## Ba2CuRuO6 [I4/mmm]
r2SCAN results
elastic constant (C11): 270 GPa
elastic constant (C12): 85.3 GPa
elastic constant (C13): 92.5 GPa
elastic constant (C33): 130 GPa
elastic constant (C44): 67.9 GPa
elastic constant (C66): 50.2 GPa

## PrRh2Ge2 [I4/mmm]
r2SCAN results
bulk modulus: 131 GPa

## CaMg3Zn [P21/m]
r2SCAN results
quadrupole coupling size (Zn): 3.55 MHz
highest NQR line (Zn): 1.03 MHz

## Pb3CuGe5O14 [C2/c]
r²SCAN+U results
volume: 13.8 Å³/atom